{"compound": "Si-doped Σ13 (510)[001] symmetric tilt grain boundary in fcc Al", "system": "Al substitutional site, 1.1 Å off the boundary plane, 1 solute/1.22 nm²", "method": "r2SCAN", "remark": "this method missed its lab check", "segregation energy from a substitutional site in bulk Al (negative if bound) [eV]": -0.29}